Computed values

When ZrVNi (Imma, orthorhombic) is calculated with r²SCAN, the mean Bader charge on zirconium atoms is 1.22 e, the mean Bader charge on vanadium atoms is 0.09 e and the mean Bader charge on nickel atoms is -1.31 e.
We ran r²SCAN on K$_{3}$LuB$_{24}$ (Amm2, orthorhombic) and found that its reflectivity at 450 nm is 24 %, its reflectivity at 550 nm is 20 %, its reflectivity at 633 nm is 15 % and its reflectivity at 650 nm is 13 %.
We ran r²SCAN on Ag$_{5}$F$_{7}$ (P-1, triclinic) and found that its number of electrons in occupied 4d states per Ag atom is 9.7, its VBM-referenced center of mass of the occupied Ag 4d partial DOS is -1.77 eV, its number of electrons in occupied 2p states per F atom is 5.7 and its VBM-referenced center of mass of the occupied F 2p partial DOS is -3.99 eV.
We ran r²SCAN on La$_{3}$Ga$_{3}$Al$_{2}$ (Cmcm, orthorhombic) and found that its ⟨V$_{Bader}$⟩(La) is 25.7 Å³, its ⟨V$_{Bader}$⟩(Ga) is 29.9 Å³ and its ⟨V$_{Bader}$⟩(Al) is 19.0 Å³.